Simulation summary

When an O atom (bonded to 1 Ga and 2 Zn at 1.84 to 1.94 Å) (the higher in coupling of 2 such) in amorphous Ga-Zn oxide (Ga:Zn = 1:2) (defect-free, quenched sample 5) is calculated with LAK on r2SCAN geometries (remark: such values missed their lab check; a learned potential made the glass), the quadrupole coupling C_Q of ¹⁷O is 5.09 MHz.
When an O atom (bonded to 2 In, 1 Ga and 1 Zn; 3.28 Å from the defect) at interstitial H (charge +1; as a hydroxyl; nearest metals In at 2.5 Å, In at 2.6 Å, In at 2.7 Å, Ga at 2.7 Å and Zn at 3.0 Å) in amorphous In-Ga-Zn oxide (In:Ga:Zn = 5:1:6) is calculated with r²SCAN (remark: not checked against measurements; a learned potential made the glass; without the cell's charged background, about 0.2 eV higher per unit of positive charge; with the core hole its sign may differ), the initial-state O 1s binding-energy shift (relative to its element's mean in the defect-free film) is -0.30 eV and the initial-state O 1s binding-energy shift (relative to the same atom without the defect) is -0.38 eV.
When Co on Ga's site in beta-Ga2O3 in C2/m (on the Ga site with 6 O neighbours at a mean 2.00 Å, net spin 0 μB at charge 0 and 1 μB at charge -1, in a metastable form at charge -1) is calculated with r²SCAN (remark: the spin is unsure; a lower electronic state was found), the mass-weighted displacement ΔQ between the charge states (0/-1) is 1.81 amu^½ Å and the largest displacement of an atom between the charge states (0/-1) is 0.18 Å.
When GaAs:Tl (F-43m, [Tl] = 1.4×10²¹ cm⁻³, 6.25% of the Ga sublattice) (regularly spaced neutral dopants, constrained to the pristine r2SCAN cell, no SO coupling) is calculated with r²SCAN (remark: the same calculation in HSE06 missed its lab check), the calculated change in the band gap on doping (between the host-like band edges) is -0.075 eV.
We ran GGA-PBEsol on interstitial Cl at the 1/2⟨111⟩ edge dislocation in Nb in Im-3m (Burgers vector 1/2⟨111⟩, line along ⟨112⟩, glide plane (110), one defect per 8.0 Å of line) and found that its distance from Cl to its nearest atom (in the bulk) is 2.24 Å and its Löwdin charge of Cl (in the bulk) is 0.47 e.
We ran r2SCAN+rVV10 on the reaction NH3(g) → NH2* + H* (dissociative adsorption; NH2 goes to the Ga atom and H to the N atom) at two bonded surface atoms (bare Ga and bare N) on bare (10-10) face of GaN with −1.5% strain parallel to the surface (1.28 nm² surface cell) (remark: a state may be no true minimum) and found that its zero-point correction to the reaction energy (from the separated reactants to the product) is 0.07 eV.
We ran RPBE on a single tungsten adatom on Mo(110) whose surface layer is a quarter Pd (remark: the same calculation in r2SCAN+rVV10 missed its lab check on metal adatoms; the added element's arrangement is assumed) and found that its adsorption energy from the free atom (negative if bound) is -6.015 eV.
We ran rev-vdW-DF2 on CH3C(CH2)(CH3)N* → CH3C(CH2)CH3* + N* on Si-terminated Mo3Si(110) with 14.8 Si/nm² preadsorbed (surface cell area 1.35 nm²) (remark: not checked against measurements; the surface itself rearranges; an adsorbed state may be short-lived; the layer rearranges into a higher form than its reference, and a lower one may exist; the layer rearranges into a lower form than its reference; the layer has a lower arrangement that the search missed) and found that its reaction energy (each species adsorbed separately) is -0.37 eV.
When a Zn atom (bonded to 4 O at 1.90 to 2.06 Å) in amorphous gallium-zinc oxide (2:1 Ga:Zn) (defect-free quenched configuration #3) is calculated with r2SCAN with semicore states (remark: such values missed their lab check; a learned potential made the glass; the sign means little, as η is near 1), the quadrupole coupling C_Q of ⁶⁷Zn is 20.2 MHz.
We ran HSE06 on r2SCAN geometries on a Ga atom (neighbours O at 1.81, 1.86 and 1.88 Å; nearest metal Zn at 2.68 Å; 1.88 Å from the defect) with the most spin in its sphere at an O vacancy holding one H (charge 0; as H on metal; the missing O was bonded to 1 In, 1 Ga and 1 Zn; nearest metals Ga at 1.9 Å, Zn at 1.9 Å, In at 2.5 Å, Ga at 2.6 Å and In at 2.9 Å) in amorphous InGaZnO4 (remark: a learned potential made the glass; it may ionize in a larger cell; this form is never the stable one in HSE06) and found that its net s spin on the atom (in its PAW sphere) is 0.108 electrons, its net p spin on the atom (in its PAW sphere) is 0.124 electrons and its net d spin on the atom (in its PAW sphere) is 0.010 electrons.
When an As atom (bonded to 2 Ga at 2.52 to 2.56 Å, 1 As at 2.57 Å and 1 In at 2.78 Å; 1.8 Å from the defect's centre; 1.4 Å into the In0.5Ga0.5As from the interface) at an As dangling bond (backed by two Ga and one In) with added F (charge 0; 0.3 Å into the amorphous Al2O3 from the interface) in a stack of In0.5Ga0.5As(110)–Al2O3 interface structure is calculated with r2SCAN ΔSCF on HSE06 geometries (remark: atoms' shifts narrowly missed their lab check; one small model of the interface; the alloy is an ordered stand-in; the passivant doesn't stay bonded at the defect; the defect has rebonded away from its first site), the core-level As 3d binding-energy shift (relative to the same atom without the defect) is -0.26 eV.
When the ligand transfer O* + COF2 → O-COF* + F*, which hands F to a top Zr atom (originally bonded to 6 O) on clean m-ZrO2(-111) (1.33 nm² surface cell) is calculated with rev-vdW-DF2//r2SCAN+rVV10 (remark: not checked against measurements; the ligand ends on another atom), the reaction energy (from the separated reactants to the product) is -2.60 eV.
When SiClCH3(a) → SiCH3(a) + Cl(a) on CoSi2(110)-Co/Si is calculated with r2SCAN+rVV10//rev-vdW-DF2 (remark: the same calculation in rev-vdW-DF2 missed its lab check), the activation barrier from the adsorbed reactant is 0.23 eV.
We ran LAK + Landauer transport on the Ta-doped Σ3 (112)[1-10] symmetric tilt grain boundary of fcc Rh (substitutional at Rh site, 2.83 solute atoms/nm²) (remark: the same calculation in r2SCAN missed its lab check on pure metals' clean boundaries; the solute hardly binds there; the solute's site lies off the boundary plane; may not be converged) and found that its specific resistance added to the clean boundary's is 0.136 fΩ m², its specific resistance is 0.484 fΩ m², its mean electron reflection probability is 53.0 % and its Landauer conductance per area is 1.095 ×10¹⁵ S/m².
When an O atom (bonded to 3 In; to 3 In and 1 Zn without the defect; 2.75 Å from the defect) at an O vacancy holding one H (charge -1; as H on metal; the missing O was bonded to 3 In; nearest metals In at 1.7 Å, In at 2.3 Å, In at 2.5 Å, In at 3.0 Å and In at 3.0 Å) in amorphous indium-zinc oxide (2:1 In:Zn) is calculated with LAK on r2SCAN geometries (remark: such values missed their lab check; a learned potential made the glass; the structure isn't a minimum in HSE06; it may ionize in a larger cell; metals trap two of the electrons, and in HSE06 such forms are almost never as stable as charge +1), the quadrupole coupling C_Q of ¹⁷O is 3.81 MHz.
When the reaction SiH3N(CH3)2* → N(CH3)2* + SiH3* on Si-terminated NiSi2(111) precovered with 3.5 N(CH3)2 per nm² (1.15 nm² cell) is calculated with harmonic transition-state theory on r2SCAN+rVV10//rev-vdW-DF2 (remark: the same calculation in rev-vdW-DF2 missed its lab check on clean surfaces' barriers; the layer rearranges into a higher form than its reference, and a lower one may exist; may be too fast, as any rise to the separated fragments isn't counted), the log10 of the forward rate constant in s⁻¹ (200 °C) is -5.1, the log10 of the forward rate constant in s⁻¹ (300 °C) is -2.6, the log10 of the forward rate constant in s⁻¹ (400 °C) is -0.8 and the log10 of the reaction probability per collision from the gas (300 °C, if the layer doesn't block it) is -14.6.